DFT results

| crystal | method | adsorbate net charge from Bader charge analysis [e] | work function shift on adsorption at 1 adsorbate per 1.07 nm² [eV] | wavenumber of the stiffest harmonic adsorbate mode [cm⁻¹] |
|---|---|---|---|---|
| CH3C adsorbed on the Si-terminated (10-11) surface of hexagonal MoSi2 | rev-vdW-DF2 | -1.68 | -0.25 | 3002 |